| Crystal | Space group | Case | Theory | Result |
|---|---|---|---|---|
| tetragonal MgCl2 (magnesium chloride) | P4_2/mnm | (110) surface plane | r2SCAN | ionization potential 8.1 eV |
| monoclinic AgHgCdTe3 (11-8) | C2/m | - | r2SCAN+rVV10 | surface energy 0.3 J/m2 |